Simulation summary

the Mo-terminated A15 Mo3Si(001) / 7 F atoms per nm² / Mo2Si-terminated A15 Mo3Si(001) junction, listed from the bottom up, close-packed rows parallel | r²SCAN (remark: an idealized interface; a lower structure may exist) | mean Bader charge of the interlayer's F atoms -0.76 e | minimum F–Si separation 1.74 Å | minimum F–Mo separation 2.06 Å